DFT results

formula	theory	remark	intrinsic carrier conc. (T = 300 K) [per cm³]	intrinsic carrier conc. (T = 600 K) [per cm³]	intrinsic carrier conc. (T = 900 K) [per cm³]
filled skutterudite CeFe₄P₁₂	r²SCAN + SOC	The undoped crystal's own electrons and holes change the coefficient by 10 μV/K or more up to 10¹⁹ per cm³ at 600 K and up to 10²⁰ at 900 K, and the second set's often at heavier doping and lower temperature too. Those values hang on the gap, and on giving electrons and holes the same relaxation time. r2SCAN usually makes a gap too narrow	2.4e+16	7.1e+18	6.1e+19